{"formula": "AgAlSnSe₄", "sg": "I-4, No. 82", "xc": "r2SCAN+rVV10", "ab-plane hole mass [m0]": 0.92, "mh* along c [m0]": 1.1}
{"formula": "CrV2Cl6", "sg": "P-1", "xc": "r2SCAN+U+rVV10", "hole effective mass at 26° from [1−10] [m0]": 1.8}
{"formula": "TlAgCeCl₆", "sg": "P-31c, No. 163", "xc": "r2SCAN+rVV10", "ab-plane hole mass [m0]": 2.3, "mh* along c [m0]": 2.1}
{"formula": "K₃Y(BO₃)₂", "sg": "Pnnm, No. 58", "xc": "r2SCAN meta-GGA", "mh* along c [m0]": 1.4, "effective mass of holes in the b direction [m0]": 1.6, "m*h,a [m0]": 8.4}
{"formula": "Na₂DyTmTe₄", "sg": "P2/m, No. 10", "xc": "r2SCAN+rVV10", "m*h,a [m0]": 0.37, "effective mass of holes in the b direction [m0]": 0.38, "effective hole mass along the ab-plane normal [m0]": 2.5}
{"formula": "CeCd(PO₄)₂", "sg": "I-4m2, No. 119", "xc": "r2SCAN meta-GGA", "ab-plane hole mass [m0]": 3.0, "mh* along c [m0]": 6.9}
{"formula": "Ba₃(PO₄)₂", "sg": "P2₁/c, No. 14", "xc": "r2SCAN meta-GGA", "hole effective mass at 24° from [101] [m0]": 6.1, "effective mass of holes in the b direction [m0]": 7.4, "hole effective mass at 13° from [10−1] [m0]": 16}
{"formula": "Tl₂PbPaCl₈", "sg": "Pmmm, No. 47", "xc": "r2SCAN+rVV10", "m*h,a [m0]": 16}
{"formula": "Rb₆Te₂O₉", "sg": "C2/c, No. 15", "xc": "r2SCAN meta-GGA", "effective mass of holes at 12° to the ab-plane normal [m0]": 14, "effective mass of holes in the b direction [m0]": 39}
{"formula": "Rb3DyV2O8", "sg": "P-3m1", "xc": "r2SCAN meta-GGA", "ab-plane hole mass [m0]": 3.9, "mh* along c [m0]": 3.7}
{"formula": "KCrS2", "sg": "R-3m", "xc": "r2SCAN meta-GGA", "ab-plane hole mass [m0]": 2.1, "mh* along c [m0]": 4.8}
{"formula": "KCeSeS", "sg": "R3m, No. 160", "xc": "r2SCAN+rVV10", "ab-plane hole mass [m0]": 25}
{"formula": "BiOS", "sg": "I4/mmm, No. 139", "xc": "r2SCAN+rVV10", "ab-plane hole mass [m0]": 0.38, "mh* along c [m0]": 1.2}
{"formula": "Ba₂Pt₃O₈", "sg": "R-3m, No. 166", "xc": "r2SCAN meta-GGA", "ab-plane hole mass [m0]": 2.2, "mh* along c [m0]": 1.0}
{"formula": "MgMn2Fe2(PO4)4", "sg": "Pm", "xc": "r2SCAN+U", "effective mass of holes in the b direction [m0]": 2.7}
{"formula": "K₄V₂O₃(SO₄)₄", "sg": "P-1, No. 2", "xc": "r2SCAN meta-GGA", "hole effective mass at 19° from [011] [m0]": 46}